DFT (r2SCAN) predicts that the (114) facet of bismuth arsenate in I4₁/a, No. 88 has a γ_surf of 0.64 J/m^2.

DFT (r2SCAN) gives the (10-13) surface of Sc2MoTc3 in P63/mmc a γ_surf of 2.38 J/m^2.

DFT (r2SCAN) gives the (101) facet of Zr₂TiGeO₈ in I4̄2m, No. 121 a γ_surf of 1.28 J/m^2.

DFT (r2SCAN) gives the (001) facet of Ca₂LuO₂N in I4/mmm, No. 139 a γ_surf of 0.65 J/m^2.

DFT (r2SCAN) gives the (100) facet of Rb₂GaAlSn₄ in P2₁, No. 4 a γ_surf of 0.35 J/m^2.

DFT (r2SCAN) predicts that the (010) facet of CoBO₃ in Ama2, No. 40 has a γ_surf of 0.87 J/m^2.

DFT (r2SCAN) gives the (112̄0) facet of YScO₂S in P3m1, No. 156 a γ_surf of 1.20 J/m^2.

DFT (r2SCAN) predicts that the (001) surface of CaAlTiN3 in P21 has a γ_surf of 1.41 J/m^2.

DFT (r2SCAN) predicts that the (0001) facet of Cs₆ZnTl₆Ge₆ in R3̄m, No. 166 has a γ_surf of 0.10 J/m^2.

DFT (r2SCAN) predicts that the (101) surface of Sr4La5C18 in C2/m has a γ_surf of 0.63 J/m^2.

DFT (r2SCAN) predicts that the (101) surface of YSb3Se6 in P21/c (remark: perhaps lowered by a distortion) has a γ_surf of 0.19 J/m^2.

DFT (r2SCAN) gives the (100) facet of ErNbRuOs in F4̄3m, No. 216 a γ_surf of 2.35 J/m^2.

DFT (r2SCAN) predicts that the (021) facet of ScNiZn in Cmcm, No. 63 (NM calculation) has a γ_surf of 1.63 J/m^2.

DFT (r2SCAN) gives the (112) facet of NbVZn₄Ga₂ in P4/mmm, No. 123 a γ_surf of 1.66 J/m^2.

DFT (r2SCAN) gives the (101̄2) facet of Sr₃In₄Ga₂As₆ in P6₃mc, No. 186 (remark: may be polar) a γ_surf of 0.74 J/m^2.

DFT (r2SCAN) predicts that the (001) facet of SmAcBe₂O₅ in C2, No. 5 has a γ_surf of 1.14 J/m^2.

DFT (r2SCAN) gives the (010) surface of Sc3GeSe2 in Immm a γ_surf of 0.67 J/m^2.

r2SCAN+U predicts that the (110) surface of NiB4O7 in Cmcm has a γ_surf of 0.65 J/m^2.

r2SCAN+rVV10 gives the (101) facet of PbSe₃ in P2₁/m, No. 11 a γ_surf of 0.24 J/m^2.

DFT-PBEsol predicts that the (110) surface of In8GeO8 in Fm-3m has a γ_surf of 0.51 J/m^2.

DFT (r2SCAN) predicts that the (210) facet of Ta₃Mo₄Re₂Fe in P4/mmm, No. 123 has a γ_surf of 3.40 J/m^2.

DFT (r2SCAN) predicts that the (211) surface of Ni2CrMoO8 in Amm2 has a γ_surf of 0.61 J/m^2.

DFT (r2SCAN) predicts that the (101) surface of L10 CoPt in P4/mmm has a γ_surf of 1.83 J/m^2.

r2SCAN+rVV10 gives the (202̄1) facet of magnesium polonide in P6₃mc, No. 186 (remark: perhaps lowered by a distortion) a γ_surf of 0.46 J/m^2.